| Compound | Functional | Remark | Result |
|---|---|---|---|
| Cl diffusion along the Σ7 (321)[-111] symmetric tilt grain boundary in fcc Rh | DFT-r2SCAN | this method missed its lab check | diffusion activation energy along [-111], including any defect formation 1.73 eV; diffusion activation energy along [1-45], including any defect formation 1.87 eV; activation energy in the easiest direction minus the bulk value -1.00 eV; effective boundary activation energy with segregation, Qgb + E_seg, minus the bulk activation energy (lowest-Q direction) -2.60 eV |
| boundary diffusion of P in fcc Ir along the Σ11 (113)[1-10] symmetric tilt boundary | RPBE | the same calculation in r2SCAN missed its lab check | diffusion activation energy along [1-10], including any defect formation 2.13 eV; diffusion activation energy along [33-2], including any defect formation 2.47 eV; activation energy in the easiest direction minus the bulk value 0.08 eV; effective boundary activation energy with segregation, Qgb + E_seg, minus the bulk activation energy (lowest-Q direction) -0.81 eV |